At the DFT-HSE06 level, MgPt₅Al₂(1 0 0) surface (space group I4/mmm, tetragonal) (4.0 Å film) (remark: doubtful: it includes the strain energy of another functional's geometry) shows a surface energy of 1.70 J/m2.
According to DFT-r2SCAN, BaSr₂Mg₂In₂(112̄0) surface (space group R3̄m, rhombohedral) (5.2 Å film) has a surface energy of 0.54 J/m2.
At the PET-OMat-S+D3(BJ) (machine-learned potential) level, ScCuSSe(1 0 0) surface (space group C2/m, monoclinic) (12.4 Å film) shows a surface energy of 0.64 J/m2.
According to DFT-PBEsol, Zr₂TaMoC₄(112̄0) surface (space group R3m, rhombohedral) (4.8 Å film) has a surface energy of 3.35 J/m2.
At the DFT-PBEsol level, In₂Al₃PAs₄(0 1 0) surface (space group Cm, monoclinic) (8.2 Å film) shows a surface energy of 0.71 J/m2.
According to Stillinger-Weber (force field), the (100) surface of Zn3SSeTe (space group Imm2) (10.1 Å film) has a surface energy of 0.89 J/m2.
At the optB86b-vdW level, the (110) surface of LiBi (space group P4/mmm) (21.3 Å film) (remark: doubtful: it includes the strain energy of another functional's geometry) shows a surface energy of 0.48 J/m2.
At the PET-OMAD-S (machine-learned potential) level, Li₂CN₂(1 0 0) surface (space group I4/mmm, tetragonal) (5.5 Å film) shows a surface energy of 0.39 J/m2.
At the SCAN+rVV10 level, InGaAl₃P₅(0 1 0) surface (space group Imm2, orthorhombic) (7.8 Å film) (remark: doubtful: it includes the strain energy of another functional's geometry) shows a surface energy of 1.04 J/m2.
According to r2SCAN+rVV10, Pt₃AgCu₈(0 0 1) surface (space group C2/m, monoclinic) (12.8 Å film) (remark: doubtful: the cells may differ in a second way, such as a distortion that only some of them made, so their differences needn't come from the stated change) has a surface energy of 1.97 J/m2.
According to DFT-r2SCAN, Sr₂Pd₂Al(1 0 0) surface (space group Fdd2, orthorhombic) (5.1 Å film) has a surface energy of 0.90 J/m2.
According to DFT-r2SCAN, fergusonite LuNbO₄(1 1 0) surface (4.7 Å film) has a surface energy of 1.17 J/m2.